First-principles data

[DFT (r2SCAN)] In3PtRhY3Ge (P-6): reflectivity (450 nm) = 48 %, reflectivity (550 nm) = 49 %, reflectivity (633 nm) = 53 %, reflectivity (650 nm) = 53 %
[DFT (r2SCAN)] PtAg4Au3 (C2/m): reflectivity (450 nm) = 52 %, reflectivity (550 nm) = 61 %, reflectivity (633 nm) = 69 %, reflectivity (650 nm) = 71 %
[DFT (r2SCAN)] Mo3W4Nb (Pmmm): reflectivity (450 nm) = 56 %, reflectivity (550 nm) = 56 %, reflectivity (633 nm) = 59 %, reflectivity (650 nm) = 60 %
[r²SCAN+rVV10] Zr2Te3 (C2/c): reflectivity (450 nm) = 36 %, reflectivity (550 nm) = 37 %, reflectivity (633 nm) = 35 %, reflectivity (650 nm) = 35 %
[DFT (r2SCAN)] Au4Mg2YLa (R-3m): reflectivity (450 nm) = 41 %, reflectivity (550 nm) = 60 %, reflectivity (633 nm) = 66 %, reflectivity (650 nm) = 67 %
[DFT (r2SCAN)] In8CoCe2 (P4/mmm): reflectivity (450 nm) = 58 %, reflectivity (550 nm) = 61 %, reflectivity (633 nm) = 63 %, reflectivity (650 nm) = 63 %
[DFT (r2SCAN)] CuNiCoGe (F-43m): reflectivity (450 nm) = 41 %, reflectivity (550 nm) = 54 %, reflectivity (633 nm) = 55 %, reflectivity (650 nm) = 57 %
[DFT (r2SCAN)] Cu2Pd5La2 (P4/mmm): reflectivity (450 nm) = 48 %, reflectivity (550 nm) = 48 %, reflectivity (633 nm) = 49 %, reflectivity (650 nm) = 49 %
[DFT (r2SCAN)] Sn2Au3Ag4 (C2/m): reflectivity (450 nm) = 69 %, reflectivity (550 nm) = 76 %, reflectivity (633 nm) = 79 %, reflectivity (650 nm) = 79 %
[DFT (r2SCAN)] Zn6Ir5Ni (Cmmm): reflectivity (450 nm) = 48 %, reflectivity (550 nm) = 47 %, reflectivity (633 nm) = 52 %, reflectivity (650 nm) = 53 %
[DFT (r2SCAN)] ordered PtGa0.75Al0.25 (R3): reflectivity (450 nm) = 52 %, reflectivity (550 nm) = 51 %, reflectivity (633 nm) = 47 %, reflectivity (650 nm) = 49 %
[DFT (r2SCAN)] Sn4Ga3AgSr2 (P-4m2): reflectivity (450 nm) = 59 %, reflectivity (550 nm) = 62 %, reflectivity (633 nm) = 59 %, reflectivity (650 nm) = 58 %
[DFT (r2SCAN)] Ga5ZnAg2 (C2/m): reflectivity (450 nm) = 82 %, reflectivity (550 nm) = 81 %, reflectivity (633 nm) = 82 %, reflectivity (650 nm) = 82 %
[DFT (r2SCAN)] BaNbTeO6 (P-31c): reflectivity (450 nm) = 5 %, reflectivity (550 nm) = 18 %, reflectivity (633 nm) = 24 %, reflectivity (650 nm) = 24 %
[DFT (r2SCAN)] Ru5V2P (Pbam): reflectivity (450 nm) = 65 %, reflectivity (550 nm) = 63 %, reflectivity (633 nm) = 64 %, reflectivity (650 nm) = 64 %
[DFT (r2SCAN)] Sc4Sb2AsTe (P2/m): reflectivity (450 nm) = 42 %, reflectivity (550 nm) = 38 %, reflectivity (633 nm) = 38 %, reflectivity (650 nm) = 38 %
[DFT (r2SCAN)] CuPd12Mg3 (P4/mmm): reflectivity (450 nm) = 61 %, reflectivity (550 nm) = 59 %, reflectivity (633 nm) = 63 %, reflectivity (650 nm) = 64 %
[DFT (r2SCAN)] AuZr2 (I4/mmm): reflectivity (450 nm) = 60 %, reflectivity (550 nm) = 56 %, reflectivity (633 nm) = 60 %, reflectivity (650 nm) = 59 %
[DFT (r2SCAN)] Pd4Mg8La (I4/mmm): reflectivity (450 nm) = 54 %, reflectivity (550 nm) = 70 %, reflectivity (633 nm) = 74 %, reflectivity (650 nm) = 75 %
[DFT (r2SCAN)] ordered Ta0.375Nb0.625 (P4/mmm): reflectivity (450 nm) = 51 %, reflectivity (550 nm) = 47 %, reflectivity (633 nm) = 49 %, reflectivity (650 nm) = 52 %
[DFT (r2SCAN)] AlNi2Hf2 (Cmmm): reflectivity (450 nm) = 50 %, reflectivity (550 nm) = 50 %, reflectivity (633 nm) = 54 %, reflectivity (650 nm) = 55 %
[DFT (r2SCAN)] Sn8MgCa2 (P4/mmm): reflectivity (450 nm) = 78 %, reflectivity (550 nm) = 80 %, reflectivity (633 nm) = 80 %, reflectivity (650 nm) = 80 %
[DFT (r2SCAN)] Al8Ni4Mg (I4/mmm): reflectivity (450 nm) = 58 %, reflectivity (550 nm) = 54 %, reflectivity (633 nm) = 52 %, reflectivity (650 nm) = 52 %
[DFT (r2SCAN)] AgPdY2 (Fm-3m): reflectivity (450 nm) = 27 %, reflectivity (550 nm) = 46 %, reflectivity (633 nm) = 49 %, reflectivity (650 nm) = 50 %
[r²SCAN+rVV10] ordered In1.75Ga0.25Bi (C2/m): reflectivity (450 nm) = 67 %, reflectivity (550 nm) = 68 %, reflectivity (633 nm) = 71 %, reflectivity (650 nm) = 71 %
[DFT (r2SCAN)] Ni2CoV (I-4m2): reflectivity (450 nm) = 72 %, reflectivity (550 nm) = 65 %, reflectivity (633 nm) = 65 %, reflectivity (650 nm) = 66 %
[DFT (r2SCAN)] AgZnIn (P3m1): reflectivity (450 nm) = 85 %, reflectivity (550 nm) = 82 %, reflectivity (633 nm) = 82 %, reflectivity (650 nm) = 82 %
[DFT (r2SCAN)] ReN2 (P2_1/c): reflectivity (450 nm) = 49 %, reflectivity (550 nm) = 47 %, reflectivity (633 nm) = 46 %, reflectivity (650 nm) = 45 %
[DFT (r2SCAN)] RhTaZr2 (P4/mmm): reflectivity (450 nm) = 49 %, reflectivity (550 nm) = 58 %, reflectivity (633 nm) = 61 %, reflectivity (650 nm) = 61 %
[DFT (r2SCAN)] ZnPt6Zr (P4/mmm): reflectivity (450 nm) = 64 %, reflectivity (550 nm) = 57 %, reflectivity (633 nm) = 57 %, reflectivity (650 nm) = 57 %
[DFT (r2SCAN)] Au3Ba2Si (Pmm2): reflectivity (450 nm) = 41 %, reflectivity (550 nm) = 48 %, reflectivity (633 nm) = 54 %, reflectivity (650 nm) = 54 %
[DFT (r2SCAN)] Bi2GaAu3 (Imm2): reflectivity (450 nm) = 72 %, reflectivity (550 nm) = 72 %, reflectivity (633 nm) = 75 %, reflectivity (650 nm) = 75 %